First-principles data

Crystal	Symmetry	System	Theory	Result	expt.
calcite-type FeBO3	-	-	PBE	lattice constant a 4.660 Å; lattice constant c 14.65 Å	a = 4.628, c = 14.488 Å (calcite type, 298 K, X-ray powder diffraction)
HfTe2	P-3m1	sheet, 1 layer	RPBE	work function 4.59 eV	-